Calculated properties

amorphous InGaZnO4 of low density (5.24 g/cm³), O atom (bonded to 2 In and 2 Ga; 2.77 Å from the defect) at an O vacancy holding one H (charge -1; as H on metal; the missing O was bonded to 2 Ga and 1 Zn; nearest metals Ga at 2.0 Å, Ga at 2.2 Å, In at 2.6 Å, Zn at 2.6 Å and Ga at 3.3 Å)
functional: LAK on r2SCAN geometries
remark: such values missed their lab check; a learned potential made the glass; it may ionize in a larger cell; metals trap two of the electrons, and in HSE06 such forms are almost never as stable as charge +1
quadrupole coupling C_Q of ¹⁷O: 2.21 MHz